First-principles data

compound & functional & energy relative to the initial configuration [eV] \\
\hline
Cu: the Cu(111) surface with 1 Cl, 2 O and 1 H added, structure 820a7a & PBEsol & -0.78 \\
HfO2: polar orthorhombic HfO2 with 1 Al, 1 La and 1 O added, and 2 Hf removed, in charge state −2, structure c0a708 & PBEsol & -0.76 \\
BN: monolayer hexagonal BN with 3 C added and 2 N removed, structure 9f57fb & PBEsol & 1.07 \\
AlN: AlN with 1 C and 3 O added, and 1 Al and 2 N removed, in charge state −1, structure bc9794 & PBEsol & -6.85 \\
MgO: MgO with 1 C, 1 O and 3 H added, and 1 Mg removed, in charge state +1, structure 702e6a & PBEsol & -0.32 \\
Ru: the Ru(0001) surface with 3 N and 2 H added, structure c95a83 & PBEsol & -1.15 \\
ZrO2: monoclinic ZrO2 with 1 N and 3 H added, and 2 O removed, in charge state +2, structure f9fa1b & PBEsol & -0.62 \\
Si: silicon with 1 As and 1 B added, and 3 Si removed, structure 632e16 & PBEsol & -0.12 \\
GaN: GaN with 1 O and 3 H added, and 1 Ga and 1 N removed, in charge state +1, structure 6a06c5 & PBEsol & -3.19 \\
InSe: monolayer InSe with 3 S added and 1 Se removed, structure d49d22 & PBEsol & 0.00 \\
GaAs: GaAs with 1 As, 1 Zn and 1 H added, and 2 Ga removed, in charge state −2, structure e239ca & PBEsol & -0.65 \\
Al2O3: α-Al2O3 with 1 O and 1 H added, in charge state −1, structure 2407b0 & r2SCAN meta-GGA & -1.35 \\
InP: InP with 2 C and 2 O added, and 1 In and 1 P removed, in charge state −2, structure c88443 & PBEsol & -0.23 \\
SiC: 4H-SiC with 3 C added, in charge state +1, structure 86a50b & PBEsol & -4.27 \\
SiO2: α-quartz with 2 H added, structure 051ce7 & PBEsol & -2.62 \\